Simulation summary

We ran DFT (r2SCAN) on a Zn atom (bonded to 4 O; 3.01 Å from the defect) at an O vacancy holding one H (charge +1; as H on metal; the missing O was bonded to 2 Ga and 1 Zn; nearest metals Ga at 1.9 Å, Ga at 2.0 Å, Zn at 2.6 Å, Zn at 3.0 Å and Zn at 3.4 Å) in a-Ga-Zn-O (cation ratio Ga:Zn = 1:5) (remark: not checked against measurements; a learned potential made the glass; without the cell's charged background, about 0.2 eV higher per unit of positive charge; with the core hole its sign may differ) and found that its initial-state Zn 1s binding-energy shift (relative to its element's mean in the defect-free film) is 0.15 eV and its initial-state Zn 1s binding-energy shift (relative to the same atom without the defect) is 0.26 eV.